Simulation summary

Ti5Si3 (pentatitanium trisilicide) (space group No. 193), bound S–vacancy pair, with the vacancy on the Ti site,, lowest-energy Ti site, S coordinated by 5 Ti by DFT-r2SCAN -> shortest S-Ti distance 2.35 Å, distance of S from the nearest ideal Ti site (a vacated one) 2.14 Å